{"formula": "bare Cu(111)", "case": "reaction HfCl4 → HfCl3* + Cl* at a full inhibitor layer of phenylphosphonic acid (bound by PhPO3H2 → PC6H6O3* + ½ H2; 4.7 per nm²), less one molecule per cell,, 1.48 nm² cell, gas at 10 Pa", "xc": "transition-state theory on optB88-vdW//r2SCAN+rVV10", "remark": "not checked against measurements; from a constrained structure, not a true saddle; the inhibitors move aside, over an unknown barrier; the rate leaves out the wait in a deeper state, so may be far too fast; the top may be a constrained point on the way into the layer; with estimated vibrations", "base-10 logarithm of the per-site net rate in s⁻¹ at 150 °C, assuming no competing reactions": 2.0, "base-10 logarithm of the per-site net rate in s⁻¹ at 250 °C, assuming no competing reactions": 1.5, "base-10 logarithm of the per-site net rate in s⁻¹ at 350 °C, assuming no competing reactions": 1.2}
{"formula": "O-precovered Mo(110) (θ = 0.5 ML, threefold hollows, 2×1 structure)", "case": "reaction Ru(tmm)(CO)3 → Ru(CO)3* + tmm* (Ru(tmm)(CO)3 = tricarbonyl(trimethylenemethane)ruthenium), 1.12 nm² supercell, gas pressure 10 Pa", "xc": "transition-state theory on r2SCAN+rVV10", "remark": "this method missed its lab check on sticking probabilities; a lower, reacted state exists; crowded by its periodic images; the product can fall back, so it assumes a further step that takes 1 s; with estimated vibrations", "base-10 logarithm of the per-site net rate in s⁻¹ at 150 °C, assuming no competing reactions": -1.0, "base-10 logarithm of the per-site net rate in s⁻¹ at 250 °C, assuming no competing reactions": -3.7, "base-10 logarithm of the per-site net rate in s⁻¹ at 350 °C, assuming no competing reactions": -5.6, "base-10 logarithm of the per-site net rate in s⁻¹ at 450 °C, assuming no competing reactions": -6.9}